{"compound": "RuMn7", "space_group": "I4/mmm", "method": "DFT-r2SCAN", "density of states within about 0.2 eV of the Fermi level [states/eV per atom]": 0.919, "spin polarisation near the Fermi level [%]": -17.02, "largest spin moment on one atom [μB]": 3.102}
{"compound": "CdNi2Co", "space_group": "P4/mmm", "method": "DFT-r2SCAN", "density of states within about 0.2 eV of the Fermi level [states/eV per atom]": 0.916, "mean Fermi velocity [10⁵ m/s]": 2.904, "spin polarisation near the Fermi level [%]": -68.30, "shear modulus (Hill average) [GPa]": 56.40, "Young's modulus (Hill average) [GPa]": 151.2, "elastic constant C11 [GPa]": 227.2}
{"compound": "InPd7", "space_group": "I4/mmm", "system": "-4.5% uniaxial strain along [001]", "method": "WC", "density of states within about 0.2 eV of the Fermi level [states/eV per atom]": 1.275}
{"compound": "Sn2Hf6As", "space_group": "P-62m", "method": "DFT-r2SCAN", "density of states within about 0.2 eV of the Fermi level [states/eV per atom]": 0.368}
{"compound": "Cd2Sn2PbTe5", "space_group": "I4mm", "system": "on the lattice of PbSn2Zn2Te5", "method": "DFT-r2SCAN", "density of states within about 0.2 eV of the Fermi level [states/eV per atom]": 0.111}
{"compound": "In3Ir4Fe", "space_group": "P4/mmm", "system": "+1.2% biaxial strain in the (001) plane", "method": "DFT-r2SCAN", "density of states within about 0.2 eV of the Fermi level [states/eV per atom]": 0.351, "spin polarisation near the Fermi level [%]": -30.31, "largest spin moment on one atom [μB]": 3.528, "orbital moment of the most magnetic element [μB]": 0.096, "energy relative to the unstrained cell [meV/atom]": 1.723, "mean in-plane stress, positive in tension [GPa]": 0.957}
{"compound": "CaLaIrZn", "space_group": "Amm2", "system": "-2.25% uniaxial strain along [001]", "method": "TM", "density of states within about 0.2 eV of the Fermi level [states/eV per atom]": 0.657, "mean Fermi velocity [10⁵ m/s]": 3.638}
{"compound": "Ni5Ir2Fe3", "space_group": "P3m1", "system": "-1.5% uniaxial strain along [0001]", "method": "DFT-r2SCAN", "density of states within about 0.2 eV of the Fermi level [states/eV per atom]": 1.187, "spin polarisation near the Fermi level [%]": -50.42, "largest spin moment on one atom [μB]": 2.857}
{"compound": "CdI2-type hafnium(IV) telluride", "system": "+2.25% shear strain between [1-100] and [11-20]", "method": "LDA (VWN)", "density of states within about 0.2 eV of the Fermi level [states/eV per atom]": 0.284, "mean Fermi velocity [10⁵ m/s]": 4.308}
{"compound": "famatinite Cu3SbS4", "space_group": "I-42m", "system": "-1.6% uniaxial strain along [110]", "method": "DFT-r2SCAN", "density of states within about 0.2 eV of the Fermi level [states/eV per atom]": 0.136, "energy relative to the unstrained cell [meV/atom]": 1.383, "uniaxial stress, positive in tension [GPa]": -1.369}
{"compound": "MoSi2-type PdTi2", "system": "+1.5% uniaxial strain along [001]", "method": "rev-vdW-DF2", "density of states within about 0.2 eV of the Fermi level [states/eV per atom]": 0.679, "mean Fermi velocity [10⁵ m/s]": 3.942}
{"compound": "Pt3Li", "space_group": "Pm-3m", "system": "on the lattice of ErPt3", "method": "DFT-HSE06", "remark": "doubtful", "density of states within about 0.2 eV of the Fermi level [states/eV per atom]": 0.484, "mean Fermi velocity [10⁵ m/s]": 6.763}
{"compound": "MnNb5", "space_group": "P4/mmm", "system": "+1% uniaxial strain along [100]", "method": "TPSS", "density of states within about 0.2 eV of the Fermi level [states/eV per atom]": 0.967}
{"compound": "Sn3AuBa", "space_group": "I4mm", "method": "MVS", "density of states within about 0.2 eV of the Fermi level [states/eV per atom]": 0.213}
{"compound": "PtCoMnHf", "space_group": "Pmmm", "method": "DFT-r2SCAN", "density of states within about 0.2 eV of the Fermi level [states/eV per atom]": 0.420, "mean Fermi velocity [10⁵ m/s]": 4.321, "spin polarisation near the Fermi level [%]": -71.39, "largest spin moment on one atom [μB]": 3.612}
{"compound": "MnFe2In3", "space_group": "Cmmm", "method": "DFT-PBEsol", "density of states within about 0.2 eV of the Fermi level [states/eV per atom]": 0.969, "spin polarisation near the Fermi level [%]": -53.19, "largest spin moment on one atom [μB]": 2.982}